{"compound": "gas-phase reaction Si(nPr)Cl3 + HF → SiFCl3 + C3H8", "method": "transition-state theory on ωB97M-V//PBE0-D3(BJ)", "remark": "not checked against measurements; the barrier from the reactants' complex may be much higher", "log10 of the pseudo-first-order rate constant in s⁻¹ at 100 Pa of co-reactant and 200 °C": -16.2, "log10 of the pseudo-first-order rate constant in s⁻¹ at 100 Pa of co-reactant and 300 °C": -13.0, "log10 of the pseudo-first-order rate constant in s⁻¹ at 100 Pa of co-reactant and 400 °C": -10.7}
{"compound": "the gas-phase reaction In(NMe2)3 + H2O → In(NMe2)2(OH) + HNMe2", "method": "transition-state theory on PBE0-D3(BJ)", "remark": "not checked against measurements; the saddle lies below the separated products; the reactants first form a complex; the barrier from the reactants' complex may be much higher", "log10 of the pseudo-first-order rate constant in s⁻¹ at 100 Pa of co-reactant and 300 °C": 6.5, "log10 of the pseudo-first-order rate constant in s⁻¹ at 100 Pa of co-reactant and 400 °C": 5.9}
{"compound": "the gas-phase reaction GeH4 + H2O → GeH3(OH) + H2", "method": "transition-state theory on ωB97M(2)//PBE0-D3(BJ)", "remark": "not checked against measurements; the barrier from the reactants' complex may be much higher", "log10 of the pseudo-first-order rate constant in s⁻¹ at 100 Pa of co-reactant and 200 °C": -18.4, "log10 of the pseudo-first-order rate constant in s⁻¹ at 100 Pa of co-reactant and 300 °C": -14.5, "log10 of the pseudo-first-order rate constant in s⁻¹ at 100 Pa of co-reactant and 400 °C": -11.7}
{"compound": "the gas-phase reaction Ti(C5Me5)(OMe)3 + NH3 → Ti(NH2)(OMe)3 + C5Me5H", "method": "transition-state theory on ωB97M-V//PBE0-D3(BJ)", "remark": "not checked against measurements; the barrier from the reactants' complex may be much higher", "log10 of the pseudo-first-order rate constant in s⁻¹ at 100 Pa of co-reactant and 200 °C": -15.6, "log10 of the pseudo-first-order rate constant in s⁻¹ at 100 Pa of co-reactant and 300 °C": -12.4, "log10 of the pseudo-first-order rate constant in s⁻¹ at 100 Pa of co-reactant and 400 °C": -10.2}